Calculated properties

GGA-PBEsol run on La3Co4Sn13 (Pm-3n) (remark: doubtful) finished: D(E) averaged from about 0.4 eV below to about 0.4 eV above EF = 0.409 states/eV per atom
GGA-PBE run on (11-20) CNNbTi surface (No. 160), film 9.3 angstroms in thickness finished: surface energy = 2.7 J/m2
GGA-PBE run on Hf2N3SiZr2 (No. 12) (remark: doubtful: the cells may differ in a second way, such as a distortion that only some of them made, so their differences needn't come from the stated change) finished: a-axis lattice constant = 5.585 Å, lattice parameter b = 3.221 Å, lattice parameter c = 12.27 Å, ρ = 9.254 g/cm3, mean nearest-neighbour (NN) spacing = 2.321 Å, average distance d_avg from Si to the 6 nearest atoms = 2.866 Å
PBE+D3(BJ) run on BrMoTe4 (No. 2), Bi_Te (site 3 of 4), site fraction 1/16 finished: a-axis lattice constant = 6.860 Å, lattice parameter b = 7.529 Å, lattice parameter c = 7.757 Å, average nearest-neighbor distance at the 3-coordinate dopant site = 2.978 Å, per-atom volume change ΔV/V0 = 0.302 %
LDA run on (010) Ge2STe surface (No. 8), film 4.0 angstroms in thickness finished: ionization energy = 4.9 eV
GGA-PBE run on (010) Fe4Ni surface (No. 69), film 8.0 angstroms in thickness finished: WF = 4.8 eV
GGA-PBE run on (110) Heusler Ag2InLi surface, film 4.7 angstroms in thickness finished: WF = 3.7 eV
GGA-PBE run on Al4AsP3 (No. 160), v_P (q = 0) (site 2 of 3), 32-atom supercell finished: average outward relaxation of the first-neighbor shell around the defect = -0.127 Å, max. displacement of host atoms = 0.356 Å
TPSS run on WMoSO3, sheet (remark: doubtful: it includes the strain energy of another functional's geometry) finished: mixing energy relative to isostructural WMoO4 and WMoS4 sheets = 32.45 meV/atom
LDA run on (010) NiSi surface (No. 59), film 14.7 angstroms in thickness finished: WF = 5.1 eV; vs experiment: NiSi (Pnma): work function = 4.84 eV (approximate value)
GGA-PBE run on VPdNi (Imm2), (110) surface, 4.3 Å film finished: mean nearest-neighbour (NN) spacing = 2.406 Å, height difference between the highest and lowest nuclei in the film = 2.233 Å, shortest interatomic contact = 2.335 Å
LDA run on IrPtSi2 (No. 31) finished: E_form = -0.8 eV/atom
CHGNet 0.3.0 (machine-learned potential) run on AlMg (No. 51) finished: maximum phonon frequency at Γ (simulation cell) = 196.4 cm-1, mixing enthalpy (reference states: Mg and Al, both in space group P63/mmc) = -27.73 meV/atom
r²SCAN run on KNaI2 (R-3m), (11-20) surface, 9.4 Å film (remark: doubtful: it includes the strain energy of another functional's geometry) finished: surface energy = 0.2 J/m2
PET-OMAD-S (machine-learned potential) run on In4P3Sb (No. 215) finished: polycrystalline P-wave velocity = 4.289 km/s, vt (polycrystal) = 2.332 km/s, Debye temperature from elastic wave velocities = 256.6 K
HSEsol run on marcasite FeTe2 (No. 58) finished: calculated Eg = 1.1 eV; vs experiment: band gap = 0.92 eV (thermal gap)
MACE-MPA-0 (machine-learned potential) run on HfN3NbZr (No. 11) finished: Voigt–Reuss–Hill shear modulus = 112.6 GPa, Hill-averaged Young's modulus = 295.9 GPa, Poisson's ratio from the Hill-averaged bulk and shear moduli = 0.315, polycrystalline P-wave velocity = 6.606 km/s, vt (polycrystal) = 3.436 km/s, Debye temperature from elastic wave velocities = 503.6 K
r²SCAN run on AlAsGa3P3 (No. 156), v_Al (q = 0), 32-atom host supercell, chemical potentials taken from the elemental phases finished: E_f = 5.0 eV
HSE run on (100) HfO4Zr surface (No. 119), film 4.0 angstroms in thickness finished: conduction band minimum below the vacuum level = 2.3 eV
GGA-PBE run on GePdPt (No. 1) finished: D(E) averaged from about 0.4 eV below to about 0.4 eV above EF = 0.236 states/eV per atom
MS2 run on AsCsF6 (No. 148) finished: calculated direct gap Eg,dir = 6.301 eV
HSE06@PBE run on (010) Al2GaP3 surface (No. 9), film 11.7 angstroms in thickness finished: ionization energy = 6.1 eV
GGA-PBE run on AsIn3Sb2 (No. 36) finished: D(E) averaged from about 0.4 eV below to about 0.4 eV above EF = 0.357 states/eV per atom
GGA-PBE run on (11-20) Pb2SSe surface (No. 166), film 4.3 angstroms in thickness finished: ionization energy = 4.8 eV
PET-OMat-S (machine-learned potential) run on Pd2AuSn2 (P3m1) finished: E_form = -0.4 eV/atom
GGA-PBE run on Ru2B3 (P63/mmc), neutral B vacancy (3-fold site), 40-atom cell finished: D(E) averaged from about 0.4 eV below to about 0.4 eV above EF = 0.250 states/eV per atom
GFN1-xTB (tight binding) run on NbS3SeW (No. 8) finished: D(E) averaged from about 0.4 eV below to about 0.4 eV above EF = 0.558 states/eV per atom, maximum phonon frequency at Γ (simulation cell) = 392.2 cm-1, energy of mixing ΔE_mix (reference states: NbWS4 and NbWSe4, both in space group Pm) = -18.93 meV/atom
GGA-PBE run on CdMgO6Ti2 (No. 146) finished: E_form = -2.6 eV/atom
HSE03 run on (001) AsIn surface (No. 205), film 3.8 angstroms in thickness finished: calculated Eg = 2.2 eV; vs experiment: bulk AsIn (zinc blende, F-43m): band gap = 0.36 eV
MACE-MPA-0 (machine-learned potential) run on HfO8TiV2 (No. 6) finished: vt (polycrystal) = 2.533 km/s, Debye temperature from elastic wave velocities = 324.5 K
PBEsol+D3(BJ) run on AuBr, sheet finished: ionization energy = 5.2 eV
PET-OMat-S+D3(BJ) (machine-learned potential) run on AlAsInSb (No. 6) finished: volume per atom = 29 Å³/atom